Computed values

- mercury tin selenide (Hg2SnSe4) (I-4): optB86b-vdW calculated band gap 0.07 eV
- Na2Au2Sn (R-3m): r2SCAN volume 20.5 Å³/atom
- Cs2 Ge1 S1 Te2 (P-1): r²SCAN+rVV10 energy of formation -0.92 eV/atom
- zirconium niobium nitride (ZrNbN2) (R-3m): r2SCAN density 7.76 g/cm³, energy above competing phases 100 meV/atom, states at Fermi level 0.35 per eV per atom
- Ba3Ir2H12 (P-3m1): r²SCAN+rVV10 density 5.94 g/cm³, energy above competing phases -65 meV/atom, cohesive energy 3.61 eV/atom
- anti-K2NiF4-type K4OBr2: HSE06 calculated band gap 2.20 eV
- tungsten oxide (WO3) (P6_3): r2SCAN density 8.02 g/cm³, energy above competing phases 63 meV/atom, cohesive energy 6.35 eV/atom; vs observed: WO3 (P21/c): cohesive energy 2439.8 kJ/mol (enthalpy of atomisation at 298.15 K); WO3 (α): density 7.29 g/cm³ (theoretical (fully dense) density)
- strontium gallium oxide (SrGa2O4) (R-3m): r2SCAN mean electron mass 0.40 m_e